{"compound": "beta-SiC", "system": "Li in an interstitial position, N_defect = 1e20 cm^-3, charge state +1, free-carrier scattering omitted", "method": "PBEsol (partly with r2SCAN force constants) + T-matrix and Boltzmann transport", "remark": "the same calculation in r2SCAN missed its lab check on dopants that give free carriers; the defect's scattering is probably a little low; may not be converged in the phonon mesh", "κph at T = 200 K [W m-1 K-1]": 640, "κph at T = 400 K [W m-1 K-1]": 261, "κph at T = 600 K [W m-1 K-1]": 166}